Simulation summary

formula  symmetry  theory  result
Ba<sub>3</sub>CuPaS<sub>6</sub>  Cc, #9  r²SCAN+rVV10  centroid of the occupied Pa 5f PDOS (E<sub>VBM</sub> = 0) -1.37 eV; n(S 3p) per atom summed over filled states 4.9; centroid of the occupied S 3p PDOS (E<sub>VBM</sub> = 0) -2.04 eV
Cs<sub>2</sub>AgCmBr<sub>6</sub>  Fm-3m, #225  r²SCAN+rVV10  occupied Cm 5f band center relative to the VBM -2.34 eV; n(Br 4p) per atom summed over filled states 5.5; centroid of the occupied Br 4p PDOS (E<sub>VBM</sub> = 0) -2.09 eV
Na2InVCl6  P1  r²SCAN+U+rVV10  centroid of the occupied Cl 3p PDOS (E<sub>VBM</sub> = 0) -2.95 eV
Cs<sub>2</sub>LiNp<sub>3</sub>S<sub>8</sub>  P1, #1  r²SCAN+rVV10  centroid of the occupied S 3p PDOS (E<sub>VBM</sub> = 0) -2.01 eV